{"compound": "Pt6ZnGa", "space_group": "Cmmm", "method": "LDA (VWN)", "remark": "doubtful: it includes the strain energy of another functional's geometry", "energy of mixing from Pt3Zn and Pt3Ga in the I4/mmm structure [meV/atom]": -1.864}